{"formula": "Zn4GaGe", "sg": "Pmmm", "xc": "DFT (PBEsol)", "electronic density of states near the Fermi level (within about 0.2 eV) [states/eV per atom]": 0.307, "direction-averaged ωp [eV]": 9.789, "direction-averaged ρλ [10⁻¹⁶ Ω m²]": 7.136}
{"formula": "Ta3NbRh4In2", "sg": "Amm2", "case": "-0.8% biaxial strain in the (010) plane", "xc": "r2SCAN+rVV10", "electronic density of states near the Fermi level (within about 0.2 eV) [states/eV per atom]": 0.731}
{"formula": "intermetallic TiCo₅", "sg": "P6̄2m, #189", "xc": "DFT (PBEsol)", "electronic density of states near the Fermi level (within about 0.2 eV) [states/eV per atom]": 1.098, "spin polarization ratio near the Fermi energy [%]": -42.93, "G_VRH [GPa]": 95.45, "VRH Young's modulus [GPa]": 250.7, "c11 [GPa]": 338.4, "c12 [GPa]": 181.9}
{"formula": "intermetallic Hf₃Fe₂Ni", "sg": "P4/mmm, #123", "case": "[100] axis strained uniaxially by +3%", "xc": "OFR2", "electronic density of states near the Fermi level (within about 0.2 eV) [states/eV per atom]": 0.866, "tension-positive uniaxial stress [GPa]": 6.529}